DFT results

Task: estimate the DD-r2SCANH result for a neutral Al-on-Pb antisite (site 2 of 2) in NaAlPb2O6 (space group R3) (40-atom cell) (remark: doubtful).
Answer: calculated widest band gap in the vicinity of the Fermi level 1.149 eV

Task: estimate the optB88-vdW result for the (101) surface of Mg2Au3Bi (space group P4/mmm) (6.3 Å film) (remark: doubtful: it includes the strain energy of another functional's geometry).
Answer: surface formation energy 1.01 J/m^2

Q: What does AM05 give for Ta substituting for Al (13-fold site) in Fe3Al2Si3 (space group P-1) (1 in 8) (remark: doubtful: it includes the strain energy of another functional's geometry)?
A: The ΔE_sub is 1.42 eV.

Q: What does HSE give for Bi1 O6 Y3 (space group R-3, rhombohedral)?
A: The lattice constant a is 9.663 Å and the c-axis lattice parameter is 11.46 Å.

Q: What does HSE give for the ordered CuIn0.5Al0.5SSe(100) surface (space group C2, monoclinic) (film thickness 5.5 Å)?
A: The calculated bandgap energy is 2.19 eV.

Q: What does HSE give for Se-site S (SSe) (site 2 of 4) in a sheet of Mo2 Se4 Te2 W1 (1 in every 12 substituted) (remark: doubtful)?
A: The ionization energy is 5.78 eV.

Q: What does r2SCAN+D3(BJ) give for a neutral vacancy on the S sublattice (VS) in O1 Rb2 S2 Zn2 (space group C2/m, monoclinic) (supercell of 28 atoms)?
A: The calculated widest band gap in the vicinity of the Fermi level is 1.617 eV and the calculated energy separation between the highest filled and lowest empty states is 1.617 eV.

Task: estimate the OFR2 result for Ru-site Au (AuRu) in Ru1 Ti2 (space group P4/mmm, tetragonal) (1 in every 8 substituted).
Answer: DOS within ~0.4 eV of E_F 0.884 states/eV per atom

Q: What does LDA give for a sheet of NbMoSe3Te (space group Pmn21) (3 layers)?
A: The DOS within ~0.2 eV of E_F is 0.819 states/eV per atom.

Q: What does r²SCAN give for P-site Sn (SnP) in Hf1 P2 S6 (space group Fdd2, orthorhombic) (1 in every 8 substituted)?
A: The calculated widest band gap in the vicinity of the Fermi level is 2.383 eV and the calculated energy separation between the highest filled and lowest empty states is 0.000 eV.

Q: What does MACE-MPA-0 (machine-learned potential) give for B19 MoPt?
A: The formation energy is -0.33 eV atom⁻¹.

Task: estimate the HSE result for the double perovskite La2ZnRhO6(010) surface (film thickness 5.7 Å).
Answer: maximum atom-resolved spin moment 0.571 μB

Task: estimate the r2SCAN+D4 result for S substituting for Cl in ZnN4H8Cl2 (space group C2/m) (1 in 6).
Answer: ΔE_sub 3.10 eV

Task: estimate the PBEsol+SOC result for O-site P (PO) (next to 1 Ge) in Bi2 Ge3 O9 (space group P6_3/m, hexagonal) (1 in every 18 substituted).
Answer: net magnetic moment of the simulation cell (spin only) 0.999 μB, maximum atom-resolved spin moment 0.321 μB and maximum absolute local orbital moment 0.010 μB

Task: estimate the r²SCAN result for the (010) surface of Y3Ru2Ge4 (space group C2/m) (4.3 Å film).
Answer: workfunction 3.96 eV

Q: What does r²SCAN give for Si-site Ir (IrSi) in α-cristobalite SiO2 (1 in every 8 substituted)?
A: The net magnetic moment of the simulation cell (spin only) is 3 μB and the maximum atom-resolved spin moment is 1.453 μB.

Task: estimate the r²SCAN result for Mg4 O8 Si1 Ti1 (space group C2/m, monoclinic).
Answer: lattice constant a 10.17 Å, cell length b 5.854 Å and c-axis lattice parameter 5.826 Å

Task: estimate the r²SCAN result for a neutral vacancy on the P sublattice (VP) (site 8 of 8) in ordered In0.375Ga0.125Al0.5P (space group P3m1, trigonal) (supercell of 48 atoms).
Answer: average outward movement of the atoms coordinating the defect site -0.149 Å and maximum displacement of a host atom from its unrelaxed position 0.459 Å

Q: What does HSE03 give for Nb-site Ag (AgNb) in C15 NbCr2 (1 in every 8 substituted)?
A: The DOS within ~0.4 eV of E_F is 0.612 states/eV per atom.

Q: What does r²SCAN give for Al substituting for Ge in hexagonal MnCoGe (space group P63/mmc) (1 in 12)?
A: The ΔE_sub is -0.28 eV.

Task: estimate the r2SCAN+SOC result for N-site Se (SeN) in N1 O1 Zr6 (space group R-3, rhombohedral) (1 in every 4 substituted).
Answer: ΔE_sub 2.47 eV

Task: estimate the r²SCAN result for the Au1 Co1 O2(10-10) surface (space group R-3m, rhombohedral) (film thickness 8.3 Å).
Answer: net spin moment 0.30 μB per atom

Q: What does WC give for Hf-site Ti (TiHf) in Hf1 Ni2 Si2 (space group P4/nmm, tetragonal) (1 in every 8 substituted)?
A: The DOS within ~0.4 eV of E_F is 0.468 states/eV per atom.

Task: estimate the GGA-PBEsol result for Ge-site Al (AlGe) (next to 2 S and 4 Se) in a sheet of ordered Sn0.5Ge0.5S0.75Se1.25 (1 in every 4 substituted) (remark: doubtful).
Answer: workfunction 6.10 eV

Task: estimate the GGA-PBEsol result for Sc4SbAs3O12 (space group R3m).
Answer: bulk modulus K 89 GPa

Q: What does GGA-PBEsol give for a (0001) film of Ti2VMo2 (about 14 Å thick (on the ordered crystal's own axes), with Hf for the outermost Ti)?
A: The mean distance to the closest neighbouring atom is 2.609 Å, the thickness t measured between outermost atomic centres is 12.55 Å and the substituent–host NN distance in the slab is 2.713 Å.

Task: estimate the GGA-PBEsol result for a neutral Y-on-Ca antisite (site 1 of 2) in SrCa2YSe4 (space group P2/m) (32-atom cell, from the pure elements).
Answer: ΔE_f 0.50 eV

Q: What does PET-OMat-S (machine-learned potential) give for In1 Ti1 (space group Pmma, orthorhombic)?
A: The average volume per atom is 19.5 A^3/atom.

Q: What does SevenNet-l3i5 (machine-learned potential) give for Cu1 Ir1 Ti4 (space group P4/mmm, tetragonal)?
A: The formation energy is -0.43 eV atom⁻¹.

Task: estimate the PBEsol+D3(BJ) result for the (11-20) surface of BeCdSSe (space group P3m1) (17.1 Å film).
Answer: electron affinity (EA) 3.75 eV

Q: What does r²SCAN give for the Ga1 Pt2 Y1(10-10) surface (space group P6_3/mmc, hexagonal) (film thickness 11.3 Å)?
A: The DOS within ~0.2 eV of E_F is 0.464 states/eV per atom.

Task: estimate the SevenNet-0 (machine-learned potential) result for Pd-site Ag (AgPd) (site 2 of 2) in Ge2 Na1 Pd3 (space group Imma, orthorhombic) (1 in every 18 substituted).
Answer: ΔE_sub 0.99 eV